First-principles data

(01-12) face of α-AlF3 after addition of one AlF3 formula unit, reaction Al* + 3 F* + 3 CH3SH(g) → Al(SCH3)3(g) + 3 HF(g) at the added Al atom (originally bonded to 5 F), surface area of 1.92 nm² per cell; HSE06-D3(BJ)//r2SCAN+rVV10 (remark: r2SCAN+rVV10 missed its lab check on which materials etch); overall reaction energy per atom removed 5.14 eV
β-ZrF4(100) plus one ZrF4 formula unit, reaction Zr* + 4 F* + 3 CH4(g) → ZrF(CH3)3(g) + 3 HF(g) at the added Zr atom (originally bonded to 6 F), surface area of 1.54 nm² per cell; HSE06-D3(BJ)//r2SCAN+rVV10 (remark: r2SCAN+rVV10 missed its lab check on which materials etch); overall reaction energy per atom removed 8.70 eV